PET-OMat-S (machine-learned potential) predicts that Ti2GaAl (Cmmm) has a VRH shear modulus G of 62.32 GPa, a Young's modulus (Voigt–Reuss–Hill average) of 157.1 GPa, a Poisson's ratio (Voigt–Reuss–Hill average) of 0.260, a longitudinal wave velocity of the polycrystalline aggregate of 6.201 km/s, a transverse elastic wave velocity in the polycrystal of 3.530 km/s and a Debye temperature from elastic constants of 463.8 K.
DFT-LDA predicts that a sheet of FeGaO2Br2 has a largest atomic spin magnetic moment of 3.798 Bohr magnetons.
GGA-PBEsol gives cubic NaAsF6 (sodium hexafluoroarsenate(V)) (Fm-3m) a static k value of 3.6.
GFN1-xTB (tight binding) gives trigonal ZrSSe (P3m1) ([11-20] axis strained uniaxially by -1.2%) (remark: doubtful: it relaxed to a cell whose proportions differ from the given one's by over 8%) an energy difference ΔE with respect to the unstrained lattice of 0.736 meV atom⁻¹ and a tension-positive uniaxial stress of -0.859 GPa.
r²SCAN+rVV10 gives monoclinic NiN6H12O4 (C2/m) (+3.6% strain along the [010] axis, no transverse cell relaxation) an average distance from each atom to its closest neighbor of 1.129 angstrom, a minimum first-shell distance around H of 1.020 angstrom and a largest H–ligand distance in the first coordination shell of 1.022 angstrom.
PBE0@PBE predicts that Si2GeO6 (C2) (-1.5% uniaxial strain along [100]) has a computed minimum direct energy gap of 7.498 eV.
MACE-MPA-0 (machine-learned potential) predicts that rhombohedral ordered Cs0.5Li0.5NbS3 (R32) (remark: without LO-TO splitting) has a maximum zone-center phonon frequency (no LO-TO splitting) of 379 cm^-1.
PBE+D3(BJ) predicts that trigonal HfSSe (P3m1) ([0001] axis strained uniaxially by -3%) (remark: without LO-TO splitting) has a maximum zone-center phonon frequency (no LO-TO splitting) of 305 cm^-1.
RPBE gives orthorhombic ordered In0.75Al0.25N (Pmm2) a computed band-gap energy of 0.25 eV.
GGA-PBE gives tetragonal ordered Ga0.75Al0.25Sb (P-4m2) a bulk modulus of 45 GPa.
GGA-PBE gives Sc2AlN3 (I4/mmm) (-1.2% biaxial strain in the (110) plane) a computed band-gap energy of 0.25 eV.
GGA-PBEsol gives B2 PdAl (Pm-3m) a longitudinal wave velocity of the polycrystalline aggregate of 5.597 km/s, a transverse elastic wave velocity in the polycrystal of 2.670 km/s and a Debye temperature from elastic constants of 369.7 K.